DFT results

When monoclinic ScAlGe (P2_1/m) is calculated with HSE06, the volume is 18 Å³ per atom.
We ran PBEsol on cubic LiPdIn2 (Fm-3m) and found that its volume is 17 Å³ per atom.
We ran SCAN on rhombohedral ordered Sn0.375Si0.625 (R3m) and found that its calculated band gap is 0.3 eV.
When trigonal InMnGaF6 (P312) is calculated with PET-OMat-S (machine-learned potential), the volume is 17 Å³ per atom.
We ran HSE03 on Cs2BaPtO4 (I-4m2) and found that its volume is 20 Å³ per atom.
When tetragonal AuInSn2 (P4/mmm) is calculated with vdW-DF2 (remark: doubtful), the density of states within about 0.2 eV of the Fermi level is 0.569 states/eV per atom and the mean Fermi velocity is 6.565 10⁵ m/s.
We ran r2SCAN on tetragonal FeIr2Rh (I-4m2) and found that its lowest optical phonon at the zone centre (negative if imaginary) is 131.2 cm⁻¹.
When NaAg3Cl2I2 (C2) is calculated with PBEsol, the bulk modulus is 17 GPa.